With r²SCAN, we obtain for a (211) slab of Au6Ti2Hf (space group Immm, no. 71) a γ_surf of 1.60 J m⁻².
Calculations on a (0001) slab of CuBa2Si3 (space group P6/mmm, no. 191) with r2SCAN+rVV10 yield a γ_surf of 1.13 J m⁻².
With r2SCAN+rVV10, we obtain for a (10-17) slab of YKTe2 (space group R-3m, no. 166) a γ_surf of 0.46 J m⁻².
Calculations on a (101) slab of CdNi2MnSb2 (space group I-42d, no. 122) with r²SCAN yield a γ_surf of 1.09 J m⁻².
Calculations on a (11-22) slab of NiP (space group P63/mmc, no. 194) (without spin polarization) with r²SCAN yield a γ_surf of 1.00 J m⁻².
With r2SCAN+rVV10, we obtain for a (01-12) slab of Tl3RbCl2F2 (space group R-3m, no. 166) a γ_surf of 0.26 J m⁻².
Calculations on a (110) slab of A15 SnMo3 (space group Pm-3n, no. 223) with r²SCAN yield a γ_surf of 2.35 J m⁻².
With r2SCAN+rVV10, we obtain for a (111) slab of HfTe2 (space group Fd-3m, no. 227) a γ_surf of 0.72 J m⁻².
With r²SCAN, we obtain for a (120) slab of La4O5Te (space group I-4, no. 82) (remark: may be polar) a γ_surf of 0.91 J m⁻².
Calculations on a (101) slab of Pd7AgO12 (space group P2/m, no. 10) with r2SCAN+U (remark: perhaps lowered by a distortion) yield a γ_surf of 1.07 J m⁻².
With r2SCAN+rVV10, we obtain for the (100) surface of HfGe7Se16 (space group P-4) (remark: perhaps lowered by a distortion) a γ_surf of 0.55 J m⁻².
With r2SCAN+rVV10, we obtain for a (10-1) slab of In6Se7 (space group P21/m, no. 11) a γ_surf of 0.48 J m⁻².
Calculations on a (-212) slab of NbMgLi3O5 (space group P-1, no. 2) with r²SCAN yield a γ_surf of 0.98 J m⁻².
Calculations on a (111) slab of Zn3Ni2Si (space group Fd-3m, no. 227) (without spin polarization) with r²SCAN yield a γ_surf of 1.64 J m⁻².
With r²SCAN, we obtain for a (211) slab of RhCr2O6 (space group P42/mnm, no. 136) a γ_surf of 1.27 J m⁻².
Calculations on a (10-13) slab of InRuThH2 (space group P63/mmc, no. 194) with PBEsol yield a γ_surf of 1.19 J m⁻².